Calculated properties

* Ag (No. 225), F interstitial at the 1/2⟨110⟩ edge dislocation, Burgers vector b = 1/2⟨110⟩, ξ = ⟨112⟩, glide on (111), linear defect density of 1 per 9.9 Å: DFT-PBEsol distance between F and its closest neighboring atom at the core 2.21 angstrom, q_Löwdin(F) at the dislocation core -0.65 e, separation between the most favourable binding site and the centre of the dislocation core 5.0 angstrom, ΔV/V (Voronoi) of its most favorable site in the clean core 2.6 %
* SiC (No. 186), F_C at the C core of the Frank partial bounding an intrinsic stacking fault, 4H polytype, b = 1/4[0001], line direction ⟨11-20⟩, fault plane (0001), lowest-energy core found, one defect every 12.3 Å along the line: DFT-r2SCAN nearest-neighbor distance of F at the dislocation core, charge state +1 1.62 angstrom, net atomic charge of F at the dislocation core from Löwdin population analysis, charge state +1 -0.46 e, distance from the dislocation core center to the most stable site, q = +1 2.3 angstrom, Voronoi excess volume, before segregation, of its most favourable core site at charge +1 -0.4 %